Formula, Symmetry, Case, Functional, Remark, Result
adsorbate-free Ru (0001) facet, -, "C atom (in C2H5; bonded to 2 H and C, and to 3 Ru of the surface) of reacted GaEt3 (split into C2H5Ga (on Ru) and 2 × C2H5 (on Ru)), adsorbate coverage of 0.99 per nm²", r2SCAN on r2SCAN+rVV10 geometries, other products may be lower, "Bader charge on C in the ground state -0.31 e; final-state Bader charge of C, including the core-hole charge -1.06 e; number of electrons gained by the adsorbate on core-hole formation from Bader analysis, which overestimates the charge transfer 0.77"
4H-SiC, P63mc, "P on C's site next to P on Si's site, 4H polytype, charge 0, on the C site with 4 Si at 1.88 to 1.90 Å and the Si site with 4 C at 1.88 to 1.89 Å", DFT-r2SCAN, -, 3-atom average of the C net atomic charge (Bader) at 2.2 Å from the defect center -2.51 e; 2-atom average of the Si net atomic charge (Bader) at 2.8 Å from the defect center 2.67 e; Bader charge on a single Si atom at 2.9 Å from the defect centre 2.65 e; Bader charge on a single C atom at 3.1 Å from the defect centre -2.73 e; Bader charge on a single C atom at 3.4 Å from the defect centre -2.74 e; 3-atom average of the Si net atomic charge (Bader) at 3.5 Å from the defect center 2.73 e
a-HfO2 with OH coverage of 6.7 nm⁻², -, "C atom (bonded to 2 H, N and C; one of 3 alike) of intact adsorbed NEt3, adsorbate coverage of 0.84 per nm²", r2SCAN on r2SCAN+rVV10 geometries, "one small patch, and a learned potential made the glass", "Bader charge on C in the ground state 0.38 e; final-state Bader charge of C, including the core-hole charge -0.77 e; number of electrons gained by the adsorbate on core-hole formation from Bader analysis, which overestimates the charge transfer 0.11; spread of initial-state C 1s binding-energy shifts over like sites (maximum minus minimum) 0.13 eV"
a-Al2O3 with OH coverage of 7.2 nm⁻², -, "C atom (bonded to 4 C) of intact adsorbed tBuCOOH, adsorbate coverage of 0.90 per nm²", r2SCAN on r2SCAN+rVV10 geometries, "one small patch, and a learned potential made the glass; the surface is metastable, as it has a lower form", "Bader charge on C in the ground state 0.09 e; final-state Bader charge of C, including the core-hole charge -1.00 e; number of electrons gained by the adsorbate on core-hole formation from Bader analysis, which overestimates the charge transfer 0.08"
"hydroxylated α-cristobalite SiO2(101) (single silanols, 4.9 OH/nm²)", -, "C atom (in C16H42N4Zr; bonded to 2 H, N and C; one of 8 alike) of reacted Zr(NEt2)4 (turned into C16H42N4Zr (with H2 from the slab, on O)), adsorbate coverage of 0.61 per nm²", r2SCAN on r2SCAN+rVV10 geometries, other products may be lower, "Bader charge on C in the ground state 0.27 e; final-state Bader charge of C, including the core-hole charge -0.78 e; number of electrons gained by the adsorbate on core-hole formation from Bader analysis, which overestimates the charge transfer 0.07; spread of initial-state C 1s binding-energy shifts over like sites (maximum minus minimum) 0.59 eV"
adsorbate-free Mo (110) facet, -, "C atom (bonded to H, 2 C and Hf; one of 5 alike) of intact adsorbed HfCp(NMe2)3, adsorbate coverage of 0.89 per nm²", r2SCAN on r2SCAN+rVV10 geometries, -, Bader charge on C in the ground state -0.17 e; spread of initial-state C 1s binding-energy shifts over like sites (maximum minus minimum) 0.12 eV
hydrogen-passivated Si(111) surface with one H per outermost Si atom, -, "C atom (in C3H9Si; bonded to 3 H and Si; one of 3 alike) of the adsorbed product of the step Si-H* + SiMe3(NMe2) → Si-SiMe3* + HNMe2, adsorbate coverage of 0.87 per nm²", r2SCAN on r2SCAN+rVV10 geometries, the product may have lower forms, "Bader charge on C in the ground state -0.75 e; final-state Bader charge of C, including the core-hole charge -1.41 e; number of electrons gained by the adsorbate on core-hole formation from Bader analysis, which overestimates the charge transfer 0.47"
gaseous tris(cyclopentadienyl)lanthanum (LaCp3), -, "C atom (bonded to H, 2 C and La; one of 15 alike), molecule in vacuo", r2SCAN on r2SCAN+rVV10 geometries, -, "Bader charge on C in the ground state -0.10 e; final-state Bader charge of C, including the core-hole charge -1.27 e; spread of initial-state C 1s binding-energy shifts over like sites (maximum minus minimum) 0.07 eV"
(0001)-oriented β-Si3N4 with surface concentrations of 6.0 × 10¹⁴ NH2/cm² and 6.0 × 10¹⁴ NH/cm², -, "C atom (in C4H14HfN3; bonded to 3 H and N; one of 4 alike) of the adsorbed product of the step N-Hf(NMe2)3* + NH3 → N-Hf(NH2)(NMe2)2* + HNMe2 (earlier: Hf(NMe2)4 binds at N-H and loses NMe2 as HNMe2), adsorbate coverage of 0.67 per nm²", r2SCAN on r2SCAN+rVV10 geometries, the product may have lower forms, "Bader charge on C in the ground state 0.43 e; final-state Bader charge of C, including the core-hole charge -0.73 e; number of electrons gained by the adsorbate on core-hole formation from Bader analysis, which overestimates the charge transfer 0.14; spread of initial-state C 1s binding-energy shifts over like sites (maximum minus minimum) 0.28 eV"
bare RuAl (110) substrate, -, "C atom (bonded to 2 O and C, and to Ru of the surface) of intact adsorbed CF3COOH, adsorbate coverage of 1.00 per nm²", r2SCAN on r2SCAN+rVV10 geometries, -, "Bader charge on C in the ground state 1.00 e; final-state Bader charge of C, including the core-hole charge 0.06 e; number of electrons gained by the adsorbate on core-hole formation from Bader analysis, which overestimates the charge transfer 0.77"
adsorbate-free Co (0001) facet, -, "C atom (bonded to 3 H and C) of intact adsorbed EtOH, adsorbate coverage of 1.19 per nm²", r2SCAN on r2SCAN+rVV10 geometries, -, Bader charge on C in the ground state -0.03 e